Computed values

With r2SCAN with HSE06 band edges, we obtain for Cl_O in zinc oxide (ZnO) [No. 186] (site 2b at 1/3 2/3 0.29, in the growth that favours it most) (remark: further charges may be stable) a formation energy at the VBM for charge state 0 of 0.71 eV. Calculations on strontium iron nitride (SrFeN2) [No. 14] with r2SCAN meta-GGA yield a Sr-4d N(EF) per eV per Sr atom of 0.055, a Fe-3d N(EF) per eV per Fe atom of 0.36 and a N-2p N(EF) per eV per N atom of 0.20. With r2SCAN meta-GGA, we obtain for magnesium iridium beryllium boride (Mg2Ir5BeB2) [No. 127] a spectral extent of optical hyperbolicity of 0.00 eV. With r2SCAN with HSE06 band edges, we obtain for V_Cd in barium cadmium tantalum oxide (Ba3CdTa2O9) [No. 164] (in the growth that favours it most) (remark: further charges may be stable) a formation energy at the VBM for charge state 0 of 3.92 eV. Calculations on gold iridium sulfide (AuIrS2) [No. 194] with r2SCAN meta-GGA yield a zz component of the Au electric-field-gradient tensor in its principal axis system of -49.6 ×10²¹ V/m², an EFG asymmetry (Au) of 0.00, a modulus of the gold nuclear quadrupole coupling e²Qq/h of 656 MHz, a highest ν_NQR(Au) of 328 MHz, a zz component of the Ir electric-field-gradient tensor in its principal axis system of 14.1 ×10²¹ V/m² and an EFG asymmetry (Ir) of 0.00. With r2SCAN + spin-orbit coupling, we obtain for MgCrP2O7 [C2] a Cr orbital magnetic moment (spin quantization axis along [−0.65 0 1]) of -0.036 Bohr magnetons and a Cr orbital magnetic moment (spin quantization axis along [0.70 0 1]) of -0.011 Bohr magnetons. Calculations on P63/mmc Ru2B3(10-12) on P21/c Bi2O3(010) with r2SCAN+rVV10 with HSE06 band edges (remark: this method failed a lab check: a barrier's change between two metals on one substrate) yield an n-type Schottky barrier height of 0.94 eV. With r2SCAN meta-GGA, we obtain for Ba(N3)Cl [No. 11] (at 300 K) an anharmonic phonon line width in % of frequency (heat-capacity-weighted average) of 2.5. With r2SCAN + spin-orbit coupling, we obtain for BaP4Te2 [No. 62] (remark: The undoped crystal's own electrons and holes change the coefficient by 10 μV/K or more up to 10¹⁸ per cm³ at 900 K, and the second set's often at heavier doping and lower temperature too. Those values hang on the gap, and on giving electrons and holes the same relaxation time. r2SCAN usually makes a gap too narrow. HSE06 gives these bands a gap of 1.64 eV) an intrinsic Seebeck coefficient along the a axis at 600 K of 246 uV/K, a Seebeck tensor component Sbb at 600 K without doping of -724 uV/K and a Sc (undoped, 600 K) of -258 uV/K. Calculations on indium chromium chloride (InCrCl6) [No. 5] with r2SCAN + spin-orbit coupling yield a Cr orbital magnetic moment (spin quantization axis along [0.13 0 1]) of -0.016 Bohr magnetons and a Cr orbital magnetic moment (spin quantization axis along [0.99 1 0.20]) of -0.016 Bohr magnetons. With r2SCAN meta-GGA, we obtain for beta-Fe2O(PO4) a computed Eg^dir of 0.51 eV. With r2SCAN+rVV10, we obtain for I41md TaP(001) on Pnma Sb2Se3(100) an interface dipole of -0.49 eV. Calculations on a film of V (110) on SiO2 (110) [I-42d] with r2SCAN+rVV10 (remark: this method failed a lab check: work of separation) yield a work of separation of 1.53 J/m^2. Calculations on the Mössbauer signal from 197Au nuclei in Zr-Au compound ZrAu4 [No. 87] with r2SCAN meta-GGA yield a gold quadrupole splitting Δ of -0.57 mm/s, a zz component of the Au electric-field-gradient tensor in its principal axis system of -5.38 ×10²¹ V/m² and an EFG asymmetry (Au) of 0.03. Calculations on Mn_Mg in magnesium cadmium sulfide (MgCd4S5) [No. 160] (in the growth that favours it most) with r2SCAN+rVV10 with HSE06 band edges yield an E_form (EF at midgap) of 0.01 eV. With HSE06 hybrid DFT, we obtain for rubidium chromium hafnium oxide (RbCr2HfO8) [No. 12] a max. abs. magnetic moment per Cr atom (within atomic spheres) of 0.74 Bohr magnetons. With r2SCAN with HSE06 band edges, we obtain for Al_Zr in Ca2ZrTiSi2O10 [No. 2] (in the growth that favours it most) an E_form (EF at midgap) of 0.78 eV. Calculations on H-terminated diamond (111) with an Yb3Si5 overlayer with r2SCAN meta-GGA yield a γ_int of 0.26 J/m^2. Calculations on yttrium tin telluride (YSnTe) [No. 129] with r2SCAN+rVV10 yield a luminous transmittance of a 10 nm thick film of 52 %. Calculations on the Ta-Nb-Fe compound Ta5Nb2Fe [No. 55] with r2SCAN meta-GGA yield a mean spins by Hirshfeld partitioning (Fe) of 1.71 μB. Calculations on CmRhIr [No. 74] with r2SCAN meta-GGA yield a spectral extent of optical hyperbolicity of 0.00 eV. Calculations on a film of TiSi2 (010) [Cmcm] on NbB (010) with r2SCAN+rVV10 (remark: the work of separation and contact potential missed their lab checks) yield a contact potential difference V_CPD of 0.82 eV. With r2SCAN with HSE06 band edges, we obtain for a vanadium-on-Ta substitution in hexagonal perovskite Ba5Ta4O15 (site 2c at 0 0 0.31, in the growth that favours it most) an E_form (EF at midgap) of 0.53 eV. With r2SCAN + spin-orbit coupling, we obtain for vanadium chromium germanide (VCrGe) [No. 62] an orbital moment of Cr for a-axis magnetisation of -0.008 Bohr magnetons and a Cr orbital magnetic moment (spin quantization axis along b) of -0.011 Bohr magnetons. Calculations on Ba8Bi4OF2 [No. 139] with HSE06 + spin-orbit coupling yield an undoped conductivity σ along lattice vector c divided by scattering time τ at 300 K of 4.8e-05 ×10¹⁸ per Ω m s. With revTPSS, we obtain for NbFeSb [F-43m] a formation energy from the elements of -0.35 eV per atom. Calculations on K_Ba in barium strontium oxide (BaSr3O4) [No. 65] (in the growth that favours it most) with r2SCAN with HSE06 band edges yield a formation energy at the VBM for charge state 0 of 0.72 eV. With r2SCAN with HSE06 band edges, we obtain for interstitial Tb in TbPO4 [I41/amd] (remark: 4f levels left out) a (-/3-) thermodynamic transition level below the conduction band edge of 1.86 eV. Calculations on the Hf-Au-In compound HfAu4In [No. 12] with r2SCAN meta-GGA yield an EFG asymmetry (Hf) of 0.07. Calculations on K2OsO2Cl4 [No. 139] with r2SCAN meta-GGA yield a modulus of the osmium nuclear quadrupole coupling e²Qq/h of 1475 MHz and a highest ν_NQR(Os) of 738 MHz. With r2SCAN meta-GGA, we obtain for the Mössbauer signal from 197Au nuclei in silver gold fluoride (AgAuF7) [No. 62] a gold quadrupole splitting Δ of -0.61 mm/s, a zz component of the Au electric-field-gradient tensor in its principal axis system of -5.58 ×10²¹ V/m² and an EFG asymmetry (Au) of 0.40. Calculations on a film of YB12 (111) on Al4C3 (0001) with r2SCAN+rVV10 yield an interface dipole of 1.54 eV.